Within r2SCAN+rVV10//rev-vdW-DF2, an adlayer of dmap on Ni(111) (1.32 nm² cell, dmap: 1-dimethylamino-2-propoxide) (remark: not checked against measurements; a forced packing, past saturation) is found to have a mean formation energy per adsorbate (4.5 per nm², against CH4(g), H2O(g), NH3(g) and H2(g)) of 4.52 eV.

I/MoSi2(10-11) (atomic adlayer, Si-terminated hexagonal-phase substrate) (1.07 nm² cell) was studied in RPBE//rev-vdW-DF2 (remark: not checked against measurements), where its mean formation energy per adsorbate (5.6 per nm², against I2(g)) equals -0.75 eV.

MnP-type RhSi(011) (axes b < a < c), Si-terminated, with an atomic Cl adlayer (1.58 nm² cell) was studied in r2SCAN+rVV10//rev-vdW-DF2 (remark: not checked against measurements; the surface itself rearranges; at best metastable in rev-vdW-DF2; may be far too high, as forms that rebuild the surface were set aside), where its mean formation energy per adsorbate (10.7 per nm², against Cl2(g)) equals -1.80 eV and its mean formation energy per adsorbate (11.4 per nm², against Cl2(g)) equals -1.59 eV.

Within optB88-vdW//rev-vdW-DF2, RuAl(110) slab with Al/Ru termination and a CHC adsorbate layer (1.01 nm² cell) (remark: not checked against measurements) is found to have a mean formation energy per adsorbate (6.9 per nm², against CH4(g) and H2(g)) of 2.66 eV and a mean formation energy per adsorbate (7.9 per nm², against CH4(g) and H2(g)) of 2.80 eV.

Within rev-vdW-DF2, an adlayer of ZrCp on Si-terminated ZrSi2(021) (axes c < a < b) (1.53 nm² cell) (remark: not checked against measurements; lies above a mixture of thinner and denser layers in rev-vdW-DF2) is found to have a mean formation energy per adsorbate (4.6 per nm², against Zr(s), CH4(g) and H2(g)) of 3.92 eV.

an adlayer of atomic Br on Si-terminated Mo3Si(110) (1.35 nm² cell) was studied in rev-vdW-DF2 (remark: not checked against measurements; the surface itself rearranges; lies above a mixture of thinner and denser layers in rev-vdW-DF2), where its mean formation energy per adsorbate (9.6 per nm², against Br2(g)) equals -1.32 eV.

Within rev-vdW-DF2, OH adsorbed on Pt(111) (1.29 nm² cell) (remark: at best metastable in rev-vdW-DF2; lies above a mixture of thinner and denser layers in rev-vdW-DF2) is found to have a mean formation energy per adsorbate (4.7 per nm², against H2O(g) and H2(g)) of 0.49 eV.

CH adsorbed on Mo(110) (1.12 nm² cell) was studied in rev-vdW-DF2, where its mean formation energy per adsorbate (0.9 per nm², against CH4(g) and H2(g)) equals 0.17 eV, its mean formation energy per adsorbate (3.6 per nm², against CH4(g) and H2(g)) equals 0.12 eV, its mean formation energy per adsorbate (5.3 per nm², against CH4(g) and H2(g)) equals 0.32 eV, its mean formation energy per adsorbate (7.1 per nm², against CH4(g) and H2(g)) equals 0.41 eV, its mean formation energy per adsorbate (8.9 per nm², against CH4(g) and H2(g)) equals 0.55 eV and its mean formation energy per adsorbate (10.7 per nm², against CH4(g) and H2(g)) equals 0.68 eV.

an adsorbed layer of OH on Al-terminated Al3Ta(110) (1.4 nm² cell) was studied in optB88-vdW//rev-vdW-DF2 (remark: not checked against measurements; the surface itself rearranges; lies above a mixture of thinner and denser layers in rev-vdW-DF2), where its mean formation energy per adsorbate (6.5 per nm², against H2O(g) and H2(g)) equals -1.55 eV, its mean formation energy per adsorbate (8.6 per nm², against H2O(g) and H2(g)) equals -1.52 eV, its mean formation energy per adsorbate (10.8 per nm², against H2O(g) and H2(g)) equals -1.55 eV and its mean formation energy per adsorbate (15.1 per nm², against H2O(g) and H2(g)) equals -1.39 eV.

an adlayer of atomic Si on Si-terminated HfSi(210) (axes b < c < a) (1.07 nm² cell) was studied in RPBE//rev-vdW-DF2 (remark: not checked against measurements; lies above a mixture of thinner and denser layers in rev-vdW-DF2), where its mean formation energy per adsorbate (3.7 per nm², against SiH4(g) and H2(g)) equals 0.05 eV, its mean formation energy per adsorbate (5.6 per nm², against SiH4(g) and H2(g)) equals 0.07 eV, its mean formation energy per adsorbate (7.5 per nm², against SiH4(g) and H2(g)) equals 0.07 eV, its mean formation energy per adsorbate (9.4 per nm², against SiH4(g) and H2(g)) equals 0.02 eV, its mean formation energy per adsorbate (11.2 per nm², against SiH4(g) and H2(g)) equals 0.02 eV and its mean formation energy per adsorbate (13.1 per nm², against SiH4(g) and H2(g)) equals 0.01 eV.

Within rev-vdW-DF2, an adlayer of OH on Si-terminated IrSi(011) (axes b < a < c) (1.57 nm² cell) (remark: not checked against measurements; may be far too high, as forms that rebuild the surface were set aside) is found to have a mean formation energy per adsorbate (6.4 per nm², against H2O(g) and H2(g)) of -1.08 eV.

NiAl(110) slab with Al/Ni termination and a CH3C adsorbate layer (0.94 nm² cell) was studied in optB88-vdW//rev-vdW-DF2 (remark: not checked against measurements), where its mean formation energy per adsorbate (1.1 per nm², against CH4(g) and H2(g)) equals 2.09 eV, its mean formation energy per adsorbate (2.1 per nm², against CH4(g) and H2(g)) equals 2.11 eV, its mean formation energy per adsorbate (3.2 per nm², against CH4(g) and H2(g)) equals 2.14 eV, its mean formation energy per adsorbate (4.3 per nm², against CH4(g) and H2(g)) equals 2.19 eV, its mean formation energy per adsorbate (5.3 per nm², against CH4(g) and H2(g)) equals 2.17 eV and its mean formation energy per adsorbate (6.4 per nm², against CH4(g) and H2(g)) equals 2.18 eV.

the C49-TiSi2(021) slab (bulk axes a < c < b) with a layer of Br adatoms on its Si-terminated surface (1.36 nm² cell) was studied in r2SCAN+rVV10//rev-vdW-DF2 (remark: not checked against measurements; the surface itself rearranges), where its mean formation energy per adsorbate (8.8 per nm², against Br2(g)) equals -1.80 eV and its mean formation energy per adsorbate (9.6 per nm², against Br2(g)) equals -1.71 eV.

Al-terminated γ-TiAl(110) bearing a CH3O adlayer (1.37 nm² cell) was studied in RPBE//rev-vdW-DF2 (remark: not checked against measurements; the surface itself rearranges; at best metastable in rev-vdW-DF2; may be far too high, as forms that rebuild the surface were set aside), where its mean formation energy per adsorbate (11.7 per nm², against CH4(g), H2O(g) and H2(g)) equals 1.11 eV and its mean formation energy per adsorbate (13.1 per nm², against CH4(g), H2O(g) and H2(g)) equals 1.38 eV.

an adlayer of HCOO on Rh(111) (1.01 nm² cell) was studied in r2SCAN+rVV10//rev-vdW-DF2 (remark: the slab's lower magnetic state isn't used), where its mean formation energy per adsorbate (8.9 per nm², against H2O(g), CH4(g) and H2(g)) equals 1.53 eV and its mean formation energy per adsorbate (9.9 per nm², against H2O(g), CH4(g) and H2(g)) equals 1.87 eV.

Within rev-vdW-DF2, an adlayer of atomic F on Ni/Si-terminated NiSi(010) (axes b < a < c) (1.16 nm² cell) (remark: not checked against measurements; the surface itself rearranges) is found to have a mean formation energy per adsorbate (10.4 per nm², against F2(g)) of -3.88 eV.